First-principles data

Ca$_2$MnO$_6$Sb in C2/m, No. 12
functional: r²SCAN+rVV10
remark: not the ground state
theoretical VBM–CBM gap: 0.65 eV

ZnGeP2 in Pmn21
functional: DFT-r2SCAN
theoretical VBM–CBM gap: 0.15 eV
experiment: ZnGeP2 (chalcopyrite, I-42d): band gap 2.2 eV (298 K)

2H-NbS$_2$, uniaxial [1$\bar{1}$00] strain of +1.5%
functional: r²SCAN+D3(BJ)
theoretical VBM–CBM gap: 0.00 eV
experiment: unstrained NbS2 (2H, P63/mmc): band gap 0 eV (a metal, no gap)

BeS$_2$Sn in R$\bar{3}$m, No. 166, at 1.5 gigapascals
functional: optB88-vdW
theoretical VBM–CBM gap: 0.00 eV

SeTeZr in C2/m, No. 12
functional: rev-vdW-DF2
theoretical VBM–CBM gap: 0.00 eV

Fe5Ga2Si in I4/mmm
functional: TM
theoretical VBM–CBM gap: 0.00 eV

Hg$_2$Pb$_2$SSe$_3$ in R3m, No. 160
functional: EV93
theoretical VBM–CBM gap: 0.52 eV

Bi$_2$C$_2$GaInO$_2$ in P3m1, No. 156, fixed Y$_2$InGaC$_2$O$_2$ cell
functional: WC
theoretical VBM–CBM gap: 0.78 eV

NaCdI3 in R-3, +1% biaxial strain in the (0001) plane
functional: RS-DDH
theoretical VBM–CBM gap: 3.76 eV

N$_5$Ti$_4$ in C2/m, No. 12
functional: DFT-PBEsol
theoretical VBM–CBM gap: 0.00 eV

C$_8$H$_{12}$N$_4$ in P$\bar{1}$, No. 2, uniaxial [001] strain of +1.2%
functional: GLLB-SC
theoretical VBM–CBM gap: 5.08 eV

AgAu$_2$CaIn$_3$Y$_2$ in Amm2, No. 38
functional: DFT-HSE06
theoretical VBM–CBM gap: 0.00 eV

potassium titanium fluoride KTi₂F₇ in Cmmm
functional: DFT-r2SCAN
theoretical VBM–CBM gap: 0.00 eV

C6H3Cl2NO2 in P21/m
functional: evGW0@r²SCAN
theoretical VBM–CBM gap: 5.55 eV

LiAgAl2Sn2Se8 in Imm2, +1% uniaxial strain along [001]
functional: r²SCAN+rVV10
theoretical VBM–CBM gap: 0.43 eV

IrPd$_4$RuSi$_3$ in Amm2, No. 38
functional: HISS
theoretical VBM–CBM gap: 0.00 eV